Sr2MnO4 in I4/mmm
functional: r²SCAN
net magnetic moment: 0.00 μB/atom

In₂Pt₅Pd₅(101̄) slab in C2/m, #12
functional: r²SCAN
work function: 4.71 eV

HgRh₂Ca₅ in I4/mcm, #140
functional: r²SCAN
largest atomic moment: 0.21 μB
magnetisation: 0.06 T
size of the spin polarisation at Fermi level: 14 %
lead of parallel spins over the best other order: 11 meV per magnetic atom

Pt₃Nb₅O in P6₃/mcm, #193
functional: r²SCAN
volume: 15.5 Å³/atom